Ti3NbCu2Al6 (R3m) by r²SCAN+D3(BJ)-ATM -> DOS near EF (about ±0.4 eV) 0.707 states/eV per atom, enthalpy of mixing ΔH_mix from the R-3m end members Nb2CuAl3 and Ti2CuAl3 17.84 meV atom⁻¹